gas-phase dissociative electron attachment e⁻ + SiH2(OMe)2 → SiH2(OMe) + OCH3⁻ | ωB97M-V//ωB97X-D3(BJ) (remark: not checked against measurements) | thermodynamic energy threshold E_thr at 0 K 3.56 eV
gas-phase dissociative electron attachment e⁻ + SiMe3(OH) → SiMe3 + OH⁻ | CCSD(T)//ωB97X-D3(BJ) (remark: not checked against measurements) | thermodynamic energy threshold E_thr at 0 K 3.84 eV
electron-impact ion-pair formation from gas-phase B2(OH)4 giving rearranged HOB(OH)B(O)OH⁺ and H⁻, parent molecule: tetrahydroxydiboron | PBE0-D3(BJ)//ωB97X-D3(BJ) (remark: not checked against measurements) | thermodynamic energy threshold E_thr at 0 K 8.86 eV
dissociative electron attachment to gas-phase WO yielding O⁻ and W | ωB97M-V//ωB97X-D3(BJ) (remark: not checked against measurements; includes a large, rough spin-orbit shift; a ground state's spin is unsure) | thermodynamic energy threshold E_thr at 0 K 5.84 eV
the gas-phase dissociative electron attachment e⁻ + ClNO → NCl⁻ + O | B2GP-PLYP-D3(BJ)//ωB97X-D3(BJ) (remark: not checked against measurements) | thermodynamic energy threshold E_thr at 0 K 4.57 eV
dissociative electron attachment to gas-phase TaCl4I yielding I⁻ and TaCl4 | B2GP-PLYP-D3(BJ)//ωB97X-D3(BJ) (remark: not checked against measurements) | thermodynamic energy threshold E_thr at 0 K -0.51 eV
the gas-phase dissociative electron attachment e⁻ + TaO2Cl → TaO2 + Cl⁻ | B2GP-PLYP-D3(BJ)//ωB97X-D3(BJ) (remark: not checked against measurements) | thermodynamic energy threshold E_thr at 0 K 1.05 eV
the gas-phase dissociative electron attachment e⁻ + SnH2(CO) → SnH2⁻ + CO | CCSD(T)//ωB97X-D3(BJ) (remark: not checked against measurements) | thermodynamic energy threshold E_thr at 0 K -0.79 eV
the gas-phase dissociative ionization e⁻ + ZnF2 → ZnF⁺ + F + 2 e⁻ | ωB97M-V//ωB97X-D3(BJ) (remark: not checked against measurements) | thermodynamic energy threshold E_thr at 0 K 14.50 eV
dissociative ionization of gaseous FeBr(CO) by electron impact to give FeBr + CO⁺ + 2 e⁻ | ωB97M-V//ωB97X-D3(BJ) (remark: not checked against measurements; a ground state's spin is unsure) | thermodynamic energy threshold E_thr at 0 K 15.82 eV
the gas-phase dissociative ionization e⁻ + RuMe2 → RuMe + CH3⁺ + 2 e⁻ | r2SCAN-D4//ωB97X-D3(BJ) (remark: not checked against measurements) | thermodynamic energy threshold E_thr at 0 K 12.46 eV
the gas-phase ion-pair formation e⁻ + Ni(allyl) → Ni⁻ + allyl⁺ + e⁻ | ωB97M-V//ωB97X-D3(BJ) (remark: not checked against measurements) | thermodynamic energy threshold E_thr at 0 K 8.96 eV